Calculated properties

compound; symmetry; case; functional; remark; result
Sc2Al3Ge2; -; (100) film, about 10 Å thick (on the ordered crystal's own axes), with Mg for the outermost Al; PBEsol; -; "mean NN distance 2.649 Å; thickness t measured between outermost atomic centres 8.812 Å; substituent–host NN distance in the slab 2.699 Å"
BaSrZnP2; Cmc21; (100) surface, 6.4 Å film; PBEsol; -; E_surf 0.84 J/m²
tetragonal ZrS; P4/nmm, No. 129; lead at the zirconium position, site fraction 1/16; LDA; -; density of electronic states g(E) within roughly 0.4 eV on either side of the Fermi level 0.583 states/eV per atom
orthorhombic Sc₅Si₂Sb; Fmmm, No. 69; neutral missing antimony atom, pure-element reservoirs, 32-atom supercell; LDA; doubtful: it includes the strain energy of another functional's geometry; E_form 4.63 eV
Ga2Ge2O7; P21/c; (010) surface, 9.7 Å film; PBEsol; -; VBM depth below vacuum 7.84 eV
cubic InCu₂Mg; Fm-3m, No. 225; (110) slab, 8.9 Å thick film; r2SCAN+SOC; -; computed band gap Eg 0.00 eV
PdCuIn4; I422; Au substituting for Pd, 25% Au; r2SCAN+SOC; -; density of electronic states g(E) within roughly 0.4 eV on either side of the Fermi level 0.365 states/eV per atom
tetragonal Bi₄Rh₄Sr₃; I-42m, No. 121; -; r2SCAN; -; "lattice parameter a 8.315 Å; c lattice constant 8.313 Å"
trigonal Al₂CrV₃C₂; P3m1, No. 156; (11-20) slab, 5.7 Å thick film; r2SCAN; doubtful; net spin moment 0.24 μB/atom
orthorhombic NiPt₃; Pmmm, No. 47; (110) slab, 4.4 Å thick film; LDA; -; net spin moment 0.39 μB/atom
orthorhombic WSi₂C₃; Imm2, No. 44; (010) slab, 4.8 Å thick film; r2SCAN; -; E_surf 1.56 J/m²
monoclinic Al₄Cu₅Ni; Cm, No. 8; neutral missing aluminum atom (next to 2 Al, 8 Cu and 1 Ni), pure-element reservoirs, 30-atom supercell; TM; doubtful: it includes the strain energy of another functional's geometry; E_form 2.50 eV
BaSrPtZn; R3m; Ca substituting for Sr, 1 in 7; HSE06; -; ΔE_sub 0.04 eV
half-Heusler PtTiGe; F-43m, No. 216; iron at the titanium position, site fraction 1/8; r2SCAN; -; "lattice parameter a 5.944 Å; mean dopant–neighbour distance over the 4 closest atoms 2.581 Å; change in average atomic volume -0.175 %"
cubic YMg₃; Pm-3m, No. 221; neutral missing yttrium atom, calculated in a cell of 32 atoms; HSE03; doubtful; density of electronic states g(E) within roughly 0.4 eV on either side of the Fermi level 0.710 states/eV per atom
Ca3ScCoO6; R-3c; -; LDA; -; "computed largest energy gap near the Fermi level 1.473 eV; computed electronic gap between occupied and empty levels 1.473 eV"
tetragonal AlAgMg₂Se₄; I-42m, No. 121; (100) slab, 11.9 Å thick film; HSEsol; -; computed band gap Eg 1.97 eV
alpha-Si₃N₄; -; magnesium at the silicon position (site 1 of 2), site fraction 1/12; r2SCAN; -; "net spin magnetic moment per cell 2 μB; maximum local spin moment 0.460 μB"
Cs2TlTiBr6; I4/mmm; Cl substituting for Br, 1 in 18; MACE-MPA-0 (machine-learned potential); -; ΔE_sub -0.40 eV
rhombohedral Ga₃InP₃As; R3m, No. 160; (11-20) slab, 7.9 Å thick film; r2SCAN+D4; -; E_vac − E_CBM 3.97 eV
tetragonal CuRuCaSi₂; I-4m2, No. 119; (100) slab, 6.0 Å thick film; r2SCAN+SOC; -; E_surf 1.52 J/m²
tetragonal AlZn₄Ca₂Ge₃; P-4m2, No. 115; cadmium at the zinc position (site 3 of 3), site fraction 1/16; r2SCAN; -; density of electronic states g(E) within roughly 0.4 eV on either side of the Fermi level 0.178 states/eV per atom
tetragonal InCuAg₂Se₄; I-42m, No. 121; (100) slab, 10.7 Å thick film; r2SCAN; -; density of electronic states g(E) within roughly 0.2 eV on either side of the Fermi level 0.498 states/eV per atom
monoclinic Ir₅Mo; C2/m, No. 12; -; HSE12+SOC; -; density of electronic states g(E) within roughly 0.2 eV on either side of the Fermi level 0.482 states/eV per atom